Calculated properties

Ge on the N site (Ge(N)) in TaTiN₂ [I4₁/amd] (atomically ordered alloy) was studied in r²SCAN (remark: not checked against measurements), where its E_sol(Ge) vs. bulk Ge and N₂ equals 6.42 eV.